DFT results

r2SCAN+rVV10 predicts that the reaction MoO2(acac)2 → MoO(acac)2* + O* (MoO2(acac)2 = bis(acetylacetonato)dioxomolybdenum) on clean (0001) surface of ruthenium (A = 1.57 nm² per cell) (remark: an unconfirmed saddle) has a net Bader charge of the reacting Ru atom at the TS of 0.18 e, a net Bader charge of the reacting Mo atom at the TS of 1.93 e and a net Bader charge of the reacting O atom at the TS of -0.95 e.